At the r2SCAN+rVV10 level, Au1 Cs2 N6 Rb1 (#12) shows a magnetic moment per atom of 0.00 μB per atom.

At the r2SCAN+rVV10 level, AgSn2IrS6 (C2/m) shows an energy released on O2 uptake of 4.27 eV per molecule and a first-step gravimetric O2 capacity of 8.8 %.

According to rev-vdW-DF2, RaSn2As2 (radium tin arsenide) (#166) has an atomic volume of 30.8 A^3/atom.

According to hybrid DFT (HSE06), Al3 B1 O6 (#176) has a calculated energy band gap of 6.27 eV.